DFT results

| crystal | symmetry | system | method | remark | result |
|---|---|---|---|---|---|
| adsorbate-free W (110) facet | - | C atom (in C12H30MoN4; bonded to N and 3 C; one of 2 alike) of reacted Mo(NtBu)2(NMe2)2 (split into C10H24MoN3 (on W) and C2H6N (on W)), surface coverage 0.67 nm⁻² | r2SCAN+rVV10 | other products may be lower | bond length d(C-N) 1.48 angstrom; d(C–C) 1.53 angstrom; height above the topmost non-hydrogen atom of the adsorbate-free surface 3.3 angstrom |
| wurtzite AlN | P63mc | C on N's site next to Y on Al's site, charge +3, C1 symmetry | DFT (r2SCAN) | the structure may be metastable in r2SCAN | C–N bond length at the defect 1.397 angstrom; net integrated spin magnetization 0 μ_B |